Simulation summary

| crystal | space group | case | theory | remark | result |
|---|---|---|---|---|---|
| Fe2Se3O12 | P21/c, no. 14 | - | DFT (r2SCAN) | not the ground state | largest spin moment on one atom 4.081 μB |
| Li2AgTaSeS3 | Cc, no. 9 | - | DFT-PBEsol | - | hole mass (harmonic mean over directions) 1.201 m_e; energy relative to the Cm order with 100% unlike pairs 144.8 meV/atom |
| Hf2Mn3Ir | R-3m, no. 166 | spin-parallel state | DFT-PBEsol | - | lattice constant a 4.820 Å; lattice constant c 12.73 Å; density 13.89 g/cm³; mean distance to the nearest neighbour 2.576 Å |
| Y3Rh2ZnAu2 | Ama2, no. 40 | - | vdW-DF-C09 | - | density of states within about 0.4 eV of the Fermi level 0.593 states/eV per atom |
| VNi5Cu2 | I4/mmm, no. 139 | (001)-plane biaxial strain: +1.2% | MACE-MPA-0 (machine-learned potential) | - | volume 12 Å³ per atom |
| Na2Zn2GeSn | P-6m2, no. 187 | - | hybrid DFT (HSE06) | - | density of states within about 0.2 eV of the Fermi level 0.241 states/eV per atom |
| Ni7Pd2 | P-62m, no. 189 | - | DFT (r2SCAN) | doubtful: the result may have an error that comes from the set-up or the analysis; without LO-TO splitting | highest zone-center phonon frequency 272 cm⁻¹ |
| Ba4O3 | R-3m, no. 166 | P = 2 GPa | optB88-vdW | - | density of states within about 0.2 eV of the Fermi level 0.350 states/eV per atom |
| NiPdSi2 | P4mm | - | DFT (r2SCAN) | - | formation energy -0.4 eV per atom |
| PtZrTiSe6 | Cm | - | rev-vdW-DF2 | doubtful: the gap is so narrow that the bands may be inverted | mean electron effective mass 0.66 electron masses |
| La2MnCo3P4 | P-4m2, no. 115 | same cell size and shape as La2MnIr3P4 | DFT-PBEsol | - | density of states within about 0.2 eV of the Fermi level 0.682 states/eV per atom; spin polarisation near the Fermi level 15.05 %; shear modulus (Hill average) 60.60 GPa; Young's modulus (Hill average) 146.9 GPa; elastic constant C11 172.9 GPa; elastic constant C12 33.79 GPa |
| BaNiPb3 | I4mm, no. 107 | - | SevenNet-l3i5 (machine-learned potential) | - | formation energy -0.3 eV per atom |
| C2As2Te3 | Pnma | - | r2SCAN+rVV10 | - | formation energy 1.0 eV per atom |
| ordered Si0.5Ge0.5 | P-6m2, no. 187 | (10-10)-plane biaxial strain: -0.75% | Hartree-Fock | - | theoretical smallest direct gap 6.813 eV |
| NiSiP2 | P-4m2 | P-4m2 order | WC | - | density of states within about 0.4 eV of the Fermi level 0.406 states/eV per atom |
| Ba2BiAsO6 | Fm-3m, no. 225 | - | DFT-PBEsol | - | mean electron effective mass 0.30 electron masses |
| Mg3HfTi2Ag6 | Cmmm, no. 65 | - | DFT-PBEsol | - | volume 17 Å³ per atom |
| MgLa2CoC | P4/mmm, no. 123 | - | hybrid DFT (HSE06) | - | volume 22 Å³ per atom |
| TiPtAg2 | P21/m, no. 11 | same cell size and shape as TiPtCo2 | BEEF-vdW | - | density of states within about 0.2 eV of the Fermi level 0.574 states/eV per atom |
| HfTi2SnS8 | P3m1, no. 156 | P = 3 GPa | r2SCAN+D3(BJ) | - | theoretical smallest direct gap 0.522 eV |
| ZnSnCl6 | R-3 | - | DFT-PBEsol | - | formation energy -1.0 eV per atom |
| Ni3Pb4 | C2/m, no. 12 | - | N12 | - | density of states within about 0.2 eV of the Fermi level 0.523 states/eV per atom |
| ZrPdAg | I4mm, no. 107 | - | hybrid DFT (HSE06) | - | theoretical band gap 0.0 eV |
| WSSe | P3m1, no. 156 | (0001)-plane biaxial strain: -0.75% | GFN1-xTB (tight binding) | doubtful: it relaxed to a cell whose proportions differ from the given one's by over 8% | mean electron effective mass 0.60 electron masses |
| VCr7 | I4/mmm, no. 139 | P = 6 GPa | DFT (LDA) | - | density of states within about 0.2 eV of the Fermi level 0.593 states/eV per atom |
| Cu3CS4 | I-42m, no. 121 | uniaxial ε_[001] = +1%, ε⊥ = 0 | r2SCAN+D3(BJ)-ATM | - | energy relative to the unstrained cell 0.692 meV/atom; uniaxial stress, positive in tension 1.423 GPa |
| YScTi2V2Ir4 | C222, no. 21 | (001)-plane biaxial strain: -1.5% | HISS | - | volume 18 Å³ per atom |
| Cs2Ba2AsSb | P4mm | - | DFT-PBEsol | - | hole mass (harmonic mean over directions) 0.863 m_e |
| Sr3Au6Zn3AlGa2 | F222, no. 22 | (010)-plane biaxial strain: -1.5% | DFT (r2SCAN) | - | density of states within about 0.4 eV of the Fermi level 0.434 states/eV per atom |
| Ba2CoZnN2 | Pmmm, no. 47 | - | PBEsol+SOC | - | density of states within about 0.4 eV of the Fermi level 0.361 states/eV per atom; largest spin moment on one atom 0.651 μB; largest orbital moment on one atom, in size 0.047 μB |
| C6H10INO2 | P-1, no. 2 | P = 8 GPa | r2SCAN+D3(BJ) | - | hole mass (harmonic mean over directions) 1.978 m_e |
| SrHfPb2O6 | F-43m | - | hybrid DFT (HSE06) | doubtful | hole mass (harmonic mean over directions) 0.638 m_e |